Q: What does PBE give for NbTaC [#156]?
A: The Debye temperature from elastic constants is 461.5 K.

Q: What does PBE give for InGa₃PSb₃ [#160]?
A: The formation energy is -0.15 eV/atom.

Task: estimate the WC result for HfGeSiTe6 [P2] (remark: doubtful: it includes the strain energy of another functional's geometry).
Answer: formation energy 0.14 eV/atom

Q: What does MACE-MPA-0 (machine-learned potential) give for Mg₃SbBi [#156]?
A: The V/N is 28.0 Å3/atom.